Computed values

With LDA, we obtain for Nb4AsP3 [C2] (+1.5% shear strain between [001] and [010]) (remark: doubtful) a density of states within about 0.2 eV of the Fermi energy of 0.113 states/eV per atom.
With PBEsol, we obtain for cubic Ca-Ga compound CaGa₂ [Fd-3m, cubic] a density of states within about 0.2 eV of the Fermi energy of 0.464 states/eV per atom.